Calculated properties

formula  symmetry  method  net magnetic moment μ [μB per atom]
Na4CoO4  P-421c  r2SCAN  0.6
K2Au4S3  I-42m, #121  r2SCAN  0.0